Simulation summary

Formula	System	Theory	Remark	Result
freestanding nanosheet of polar Pmn2_1-phase HfO2 with (010) faces and 5 cation layers	indexed on a 3.4 × 5.1 × 3.8 Å cell, bare	r²SCAN+rVV10	not checked against measurements	surface energy per unit area (mean of both faces) 1.88 J m⁻²; ΔE vs. bulk monoclinic (P21/c) 715.7 meV per cation; bulk energy of the parent phase with respect to monoclinic P21/c bulk 109.9 meV per cation; magnitude of the vacuum-level step across the film 0.66 eV
substrate-free ZrO2 film 8 cation layers thick, cut parallel to the (110) plane of the monoclinic P21/c crystal	with 1 × (3 O replaced by 2 N) on each face per 39 Å² cell	PBEsol on r²SCAN+rVV10 geometries	not checked against measurements	surface energy per unit area (mean of both faces, relative to the crystal and free NH3 and H2O at 0 K) 3.22 J m⁻²; energy measured from bulk monoclinic (P21/c) and reservoirs of free NH3 and H2O at 0 K 968.0 meV per cation; net energy cost per swap of 3 O in the bare film for 2 N, supplied by NH3 with loss of H2O (negative if downhill) 4.443 eV; magnitude of the vacuum-level step across the film 0.01 eV
free-standing Hf0.5Zr0.5O2 slab (parent phase: non-polar orthorhombic Pbcn, orientation: (001), cation layers: 8)	indexed on a 5.0 × 5.7 × 5.2 Å cell, Hf and Zr in alternate planes, bare	PBEsol on r²SCAN+rVV10 geometries	not checked against measurements	surface energy per unit area (mean of both faces) 1.60 J m⁻²; ΔE vs. bulk monoclinic (P21/c) 497.8 meV per cation; bulk energy of the parent phase with respect to monoclinic P21/c bulk 146.6 meV per cation; magnitude of the vacuum-level step across the film 0.00 eV